DFT results

* CuInF₅ (copper indium fluoride) (C2/c): DFT (r2SCAN) K0 80 GPa